According to ωB97X-D3(BJ), gaseous Ni(allyl)(hfac)⁻ (doublet, anion of: (allyl)(hexafluoroacetylacetonato)nickel) has a smallest nickel–carbon internuclear separation (central atom to ligand) of 1.978 angstrom, a longest center-to-ligand Ni–C distance of 2.003 angstrom, a Ni–O distance (center to ligand) of 1.874 angstrom, an O–Ni–O interatomic angle of 99 deg, a smallest O-Ni-allyl angle of 130 degrees and a largest O-Ni-allyl angle of 131 degrees.